First-principles data

Task: estimate the DFT-PBEsol result for a (110)-oriented film of gallium aluminum nitride (GaAlN2) (about 8 Å thick ({100} on the underlying cubic axes), with B for the outermost Al).
Answer: work function 5.09 eV

Task: estimate the PBE+D3(BJ) result for a 2D sheet of bismuth aluminum sulfide (BiAlS3) (No. 156) (2 layers) (remark: doubtful).
Answer: electron affinity 3.69 eV

Experiment gives undoped Rh2O3 (I, R-3c) a band gap of 1.4 eV.
Task: estimate the DFT-PBEsol result for the neutral point defect O_i in corundum-type rhodium sesquioxide (40-atom cell).
Answer: calculated widest gap near the Fermi level 0.612 eV and calculated gap between filled and empty levels 0.612 eV

Task: estimate the DFT-PBE result for the (0 1 0) surface plane of M'-type lutetium tantalate (5.4 Å film) (remark: doubtful: it includes the strain energy of another functional's geometry).
Answer: surface energy 0.58 J/m²

Task: estimate the PBE+D3(BJ) result for a neutral Se vacancy (site 1 of 6) in a sheet of Bi3SbSe6 (20-atom cell) (remark: doubtful).
Answer: electron affinity 4.66 eV

Task: estimate the PBE+D3(BJ) result for the (1 0 0) surface plane of cadmium mercury sulfide (CdHgS2) (No. 31) (12.7 Å film) (remark: doubtful: it includes the strain energy of another functional's geometry).
Answer: surface energy 0.41 J/m²

Task: estimate the RPBE result for a (001)-oriented film of tantalum tungsten silicide (Ta2WSi6) (about 13 Å thick ({0001} on the underlying hexagonal axes), with Nb for the outermost Ta).
Answer: work function 3.85 eV

Task: estimate the DFT-PBE result for the (11-20) surface plane of alpha-germanium monotelluride (16.6 Å film).
Answer: ionization potential 4.63 eV

Q: What does PET-OMat-S (machine-learned potential) give for intermetallic La2InGa11 (No. 8)?
A: The highest zone-centre vibration of the computed cell is 228.3 cm⁻¹.

Task: estimate the DFT-r2SCAN result for Ag substituting for Hg in SrHg (Pm-3m) (1 in 16).
Answer: lattice constant a 3.962 Å, mean distance from the doped site to its 8 nearest neighbours 3.420 Å and change in volume per atom -0.276 %

Q: What does DFT-r2SCAN give for the neutral point defect V_Mg in magnesium cyanamide (No. 166) (32-atom cell)?
A: The calculated widest gap near the Fermi level is 4.136 eV and the calculated gap between filled and empty levels is 0.000 eV.

Task: estimate the PBE0 result for Sc8InGaAl2N12 (No. 2) (remark: doubtful: it includes the strain energy of another functional's geometry).
Answer: energy of mixing from Sc4InAlN6 and Sc4GaAlN6 in the C2/m structure 5.307 meV/atom